Compound  Case  Functional  Remark  Result
clean W(110)  surface W atom (bonded to H and 10 W; level with the adsorbate-free surface's top heavy atom; one of 2 alike) beside reacted trisilylamine (split into H8NSi3 (on W) and H (on W)), 0.88 nm⁻² coverage  r2SCAN on r2SCAN+rVV10 geometries  other products may be lower  net Bader charge of the tungsten atom in the ground state 0.09 e; net Bader charge of the core-ionized tungsten atom, core-hole charge included -0.48 e
gaseous CuCp(C2Me2)  name: (2-butyne)(cyclopentadienyl)copper  PBE0-D3(BJ)//ωB97X-D3(BJ)  not checked against measurements; the ion is at best metastable  vertical detachment energy (VDE) of the anion 2.11 eV
gaseous SiH(SiH3)2⁻  singlet, anion of: hydridobis(silyl)silicon  ωB97X-D3(BJ)  -  ZPE 1.543 eV
interstitial O in amorphous In-Ga-Zn-O with an In:Ga:Zn atomic ratio of 2:1:1  charge 0, as a peroxide ion, with O bonded to In at 2.25 Å, In at 2.30 Å, In at 2.63 Å, and O bonded to In at 2.18 Å, In at 2.29 Å, In at 2.30 Å  r²SCAN  a learned potential made the glass  interatomic distance in the O–O bond 1.489 Å; highest defect-mode frequency in the harmonic, fixed-host approximation 866 1/cm; average net Bader charge on that O -0.72 e